Calculated properties

Within HSE06 (partly with r²SCAN force constants) + T-matrix, Sr_Si in 4H-CSi (4H structure, k site of the Si sublattice, defect charge -2) (remark: not checked against measurements; the defect's scattering is probably a little low; a charged defect's resonance can depend on the cell's size; from a small supercell, whose images affect the defect strongly) is found to have a f_res,min from the phonon scattering phase shifts, sharp or broad resonance of 3.2 THz.
O_Ge in diamond-cubic Ge (space group Fd-3m, #227) (-1 charge state, spin 1/2, O relaxed to an interstitial-like position next to its vacated site) was studied in r²SCAN + T-matrix (remark: not checked against measurements; leaves out scattering by the defect's spin or reorientation; rough, as an atom is too loosely held to be harmonic), where its f_res,min from the phonon scattering phase shifts, sharp or broad resonance equals 1.1 THz.
Phosphorus vacancies in zinc-blende InP (space group F-43m, #216) (in the q = +3 charge state) was studied in PBEsol (partly with r²SCAN force constants) + T-matrix (remark: not checked against measurements; the defect's scattering is probably a little low; a charged defect's resonance can depend on the cell's size; a lower structure may have been missed; this charge state may not be the stable one), where its f_res,min from the phonon scattering phase shifts, sharp or broad resonance equals 1.6 THz.
Cu_i in cubic AlP (in the q = +1 charge state) was studied in PBEsol (partly with r²SCAN force constants) + T-matrix (remark: not checked against measurements; the defect's scattering is probably a little low; a charged defect's resonance can depend on the cell's size), where its f_res,min from the phonon scattering phase shifts, sharp or broad resonance equals 2.4 THz.
Y_Zn in GaInO4Zn (space group R3m, #160) (ordered model, q = +1) was studied in PBEsol (partly with r²SCAN force constants) + T-matrix (remark: not checked against measurements; the defect's scattering is probably a little low; a charged defect's resonance can depend on the cell's size; the real, disordered material conducts heat much less well), where its f_res,min from the phonon scattering phase shifts, sharp or broad resonance equals 5.2 THz.
Within PBEsol (partly with r²SCAN force constants) + T-matrix, Sn_Si in diamond cubic Si (space group Fd-3m, #227) (uncharged) (remark: not checked against measurements) is found to have a f_res,min from the phonon scattering phase shifts, sharp or broad resonance of 2.4 THz.
Ta_Si in beta-N4Si3 (space group P63/m, #176) (in the q = +1 charge state) was studied in r²SCAN + T-matrix (remark: not checked against measurements; the defect's scattering is probably a little low; a charged defect's resonance can depend on the cell's size; this method makes the pure crystal's conductivity far too high), where its f_res,min from the phonon scattering phase shifts, sharp or broad resonance equals 3.3 THz.
Ba_In in bixbyite In2O3 (-1 charge state, on the S6 indium site) was studied in PBEsol (partly with r²SCAN force constants) + T-matrix (remark: not checked against measurements; the defect's scattering is probably a little low; a charged defect's resonance can depend on the cell's size; rough, as an atom is too loosely held to be harmonic), where its f_res,min from the phonon scattering phase shifts, sharp or broad resonance equals 1.2 THz.
Within HSE06 (partly with r²SCAN force constants) + T-matrix, C_Si in zinc-blende GeSi (space group F-43m, #216) (modeled as ordered, uncharged defect) (remark: not checked against measurements; the real, disordered material conducts heat much less well) is found to have a f_res,min from the phonon scattering phase shifts, sharp or broad resonance of 4.8 THz.
Within HSE06 (partly with r²SCAN force constants) + T-matrix, K_Mg in MgO (space group Fm-3m, #225) (in the q = -1 charge state) (remark: not checked against measurements; the defect's scattering is probably a little low; a charged defect's resonance can depend on the cell's size) is found to have a f_res,min from the phonon scattering phase shifts, sharp or broad resonance of 7.1 THz.
Ta on Al's site in alpha-Al2O3 (space group R-3c) (charge +2) was studied in PBEsol (partly with r²SCAN force constants) + T-matrix (remark: not checked against measurements; the defect's scattering is probably a little low; a charged defect's resonance can depend on the cell's size), where its f_res,min from the phonon scattering phase shifts, sharp or broad resonance equals 3.4 THz.
Within HSE06 (partly with r²SCAN force constants) + T-matrix, Al_B in cubic BP (uncharged) (remark: not checked against measurements) is found to have a f_res,min from the phonon scattering phase shifts, sharp or broad resonance of 6.1 THz.
Zn on C's site in C (space group Fd-3m) (neutral, 2 unpaired electrons) was studied in r²SCAN + T-matrix (remark: not checked against measurements; leaves out scattering by the defect's spin or reorientation; rough, as its spin state depends on the k-points), where its f_res,min from the phonon scattering phase shifts, sharp or broad resonance equals 4.5 THz.
Within r²SCAN + T-matrix, B_Ga in zinc-blende GaSb (space group F-43m, #216) (uncharged) (remark: not checked against measurements) is found to have a f_res,min from the phonon scattering phase shifts, sharp or broad resonance of 2.8 THz.
Within HSE06 (partly with r²SCAN force constants) + T-matrix, B_i in zinc-blende AsGa (in the q = +1 charge state) (remark: not checked against measurements; the defect's scattering is probably a little low; a charged defect's resonance can depend on the cell's size; from a small supercell, whose images affect the defect strongly) is found to have a f_res,min from the phonon scattering phase shifts, sharp or broad resonance of 1.8 THz.
Boron vacancies in BN (space group F-43m, #216) (in the q = -3 charge state) was studied in PBEsol (partly with r²SCAN force constants) + T-matrix (remark: not checked against measurements; the defect's scattering is probably a little low; a charged defect's resonance can depend on the cell's size; a lower structure may have been missed; this charge state may not be the stable one), where its f_res,min from the phonon scattering phase shifts, sharp or broad resonance equals 18 THz.
La on Ga's site in alpha-Ga2O3 (space group R-3c) (neutral, La relaxed off the site) was studied in PBEsol (partly with r²SCAN force constants) + T-matrix (remark: not checked against measurements; the change in the bonds probably reaches beyond the atoms calculated), where its f_res,min from the phonon scattering phase shifts, sharp or broad resonance equals 2.6 THz.
Li_i in wurtzite BeO (in the q = +1 charge state) was studied in r²SCAN + T-matrix (remark: not checked against measurements; the defect's scattering is probably a little low; a charged defect's resonance can depend on the cell's size), where its f_res,min from the phonon scattering phase shifts, sharp or broad resonance equals 13 THz.
Ni on Al's site in wurtzite AlN (space group P63mc) (charge -2, 1 unpaired electron) was studied in r²SCAN + T-matrix (remark: not checked against measurements; the defect's scattering is probably a little low; a charged defect's resonance can depend on the cell's size; leaves out scattering by the defect's spin or reorientation), where its f_res,min from the phonon scattering phase shifts, sharp or broad resonance equals 3.0 THz.
Hg_Ga in alpha-GaN (in the q = -1 charge state) was studied in r²SCAN + T-matrix (remark: not checked against measurements; the defect's scattering is probably a little low; a charged defect's resonance can depend on the cell's size), where its f_res,min from the phonon scattering phase shifts, sharp or broad resonance equals 2.0 THz.
Al_Zr in baddeleyite (O2Zr) (in the q = -1 charge state) was studied in HSE06 (partly with r²SCAN force constants) + T-matrix (remark: not checked against measurements; the defect's scattering is probably a little low; a charged defect's resonance can depend on the cell's size; the host's anharmonic force constants fit less well than usual), where its f_res,min from the phonon scattering phase shifts, sharp or broad resonance equals 6.7 THz.
Within PBEsol (partly with r²SCAN force constants) + T-matrix, Mg_In in cubic AsIn (space group F-43m, #216) (in the q = -1 charge state) (remark: not checked against measurements; the defect's scattering is probably a little low; a charged defect's resonance can depend on the cell's size; the change in the bonds probably reaches beyond the atoms calculated; the host's gap nearly or wholly closes in this functional) is found to have a f_res,min from the phonon scattering phase shifts, sharp or broad resonance of 2.2 THz.
Within HSE06 (partly with r²SCAN force constants) + T-matrix, Zr_Al in cubic AlAs (in the q = +1 charge state) (remark: not checked against measurements; the defect's scattering is probably a little low; a charged defect's resonance can depend on the cell's size) is found to have a f_res,min from the phonon scattering phase shifts, sharp or broad resonance of 2.1 THz.
Nb_Sn in rutile O2Sn (in the q = +1 charge state) was studied in r²SCAN + T-matrix (remark: not checked against measurements; the defect's scattering is probably a little low; a charged defect's resonance can depend on the cell's size; the change in the bonds probably reaches beyond the atoms calculated), where its f_res,min from the phonon scattering phase shifts, sharp or broad resonance equals 2.6 THz.